Calculated properties

Within DFT (r2SCAN), gold on the boron sublattice at the B-core 30° Shockley partial dislocation in boron monoarsenide (F-43m, no. 216) (Burgers vector 1/6⟨112⟩, line along ⟨110⟩, glide plane (111), core structure: glide set, with its core atoms paired along the line, one defect per 13.5 Å of line) is found to have a shortest interatomic distance from Au in the bulk crystal (charge state -1) of 2.35 Å, a net charge on the gold atom from Löwdin population analysis, for the bulk defect with total charge -1 of 0.70 e and a local magnetic moment of Au in the bulk host, charge state -1 (Hirshfeld partitioning) of 0.22 μ_B.
Within DFT (PBEsol), Au on W's site at the 1/2⟨111⟩ edge dislocation in W (Im-3m) (Burgers vector 1/2⟨111⟩, line along ⟨112⟩, glide plane (110), one defect per 7.7 Å of line) is found to have an Au nearest-neighbour distance at the dislocation core of 2.70 Å, a net charge of Au at the dislocation core from Löwdin population analysis of 0.57 e, a distance of the lowest-energy site from the dislocation core centre of 1.8 Å and an excess Voronoi cell volume at its preferred segregation site in the solute-free core of 16.7 %.
Au on Ga's site at the As core of the Frank partial of vacancy type in GaAs (F-43m) (Burgers vector 1/3⟨111⟩, line along ⟨110⟩, fault plane (111), lowest core structure found, one defect per 16.0 Å of line) was studied in DFT (r2SCAN), where its shortest interatomic distance from Au in the bulk crystal (charge state -1) equals 2.49 Å, its net charge on the gold atom from Löwdin population analysis, for the bulk defect with total charge -1 equals 0.67 e and its local magnetic moment of Au in the bulk host, charge state -1 (Hirshfeld partitioning) equals 0.20 μ_B.
an extra Au atom in amorphous HfSiO4 (charge +3, mean over cells' lowest sites) was studied in DFT (r2SCAN) (remark: this method missed its lab check; a learned potential made the glass), where its shortest interatomic distance from Au equals 1.97 Å.